ordered Rb0.5K0.5AlF4 (space group Cmmm, orthorhombic) by HSE06 hybrid DFT (remark: doubtful: it includes the strain energy of another functional's geometry) -> E_mix (ref. KAlF4 and RbAlF4, both P4/mbm) 1.263 meV atom⁻¹